DFT results

compound	case	functional	remark	⟨d(Si–O)⟩ over 2 O neighbors of the defect Si [Å]
A-La2O3	Si(La), defect charge -1, Cs point symmetry	RPBE at r²SCAN's lattice	the structure may be metastable in r2SCAN	1.746